Calculations on Sn2Co3 (No. 166) (+3% biaxial strain in the (0001) plane) with DFT (PBE) yield a density of states within about 0.2 eV of the Fermi level of 1.105 states/eV per atom, a spin polarisation near the Fermi level of -39.94 % and a largest spin moment on one atom of 0.521 μB. Calculations on Sn4C3Ge (No. 156) with r²SCAN+rVV10 (remark: doubtful: it includes the strain energy of another functional's geometry) yield a formation energy of 0.72 eV per atom. Calculations on a two-dimensional (2D) nanosheet of Pt4SnSe10 (+2% biaxial strain in its plane) with DFT (PBEsol) yield a mean distance to the nearest neighbour of 2.523 Å, a height between the outermost atoms of 2.940 Å, a shortest distance from Se to its first shell of neighbours of 2.504 Å and a longest distance from Se to its first shell of neighbours of 2.728 Å. Calculations on Ba2IrMnO6 (I4/mmm) with DFT (r2SCAN) yield a largest spin moment on one atom of 4.320 μB.